PBEsol run on C2 Hf1 V2 (No. 71) finished: energy of formation = -0.72 eV per atom
PBEsol run on Au2 Pd3 Sn3 (No. 166) finished: energy of formation = -0.23 eV per atom
SevenNet-l3i5 (machine-learned potential) run on manganese germanium nitride (No. 194) finished: energy of formation = 0.12 eV per atom
MACE-MPA-0 (machine-learned potential) run on Ce1 Ge2 Mn1 Ni1 (No. 119) finished: energy of formation = -0.55 eV per atom
MACE-MPA-0 (machine-learned potential) run on Al2 Cu2 Hg1 S5 (No. 9) finished: energy of formation = -0.63 eV per atom
BEEF-vdW run on Mo4CrMn3 (P4/mmm) (remark: doubtful: it includes the strain energy of another functional's geometry) finished: energy of formation = 0.13 eV per atom
r²SCAN run on Cu7 Ni1 (No. 225) (remark: doubtful: it includes the strain energy of another functional's geometry) finished: energy of formation = 0.01 eV per atom
AM05 run on Ga1 Sn1 Ti4 (No. 187) (remark: doubtful: it includes the strain energy of another functional's geometry) finished: energy of formation = -0.41 eV per atom